DFT results

delafossite AgAlO2 (R-3m), Mg substituting for Al, 1 in 7 | MACE-MPA-0 (machine-learned potential) | substitution energy 2.11 eV